Task: estimate the HSE06 (relaxed in HSE06) + transition-state theory with r2SCAN prefactors result for low-density a-InGaZnO4 containing one V_O, ρ = 5.24 g cm⁻³ (sample #2, 168 atoms) (remark: a learned potential made the glass; not checked against measurements).
Answer: lg(D / cm² s⁻¹) at 100 °C, Fermi level at E_C, with trapping at charge 0 -25.7, lg(D / cm² s⁻¹) at 200 °C, Fermi level at E_C, with trapping at charge 0 -20.6 and lg(D / cm² s⁻¹) at 300 °C, Fermi level at E_C, with trapping at charge 0 -17.3